Calculations on TiAgAl2 (space group P3m1) with r2SCAN yield a (ρλ)_ab of 10.46 10⁻¹⁶ Ω m² and a ρλ along the c-axis of 14.85 10⁻¹⁶ Ω m².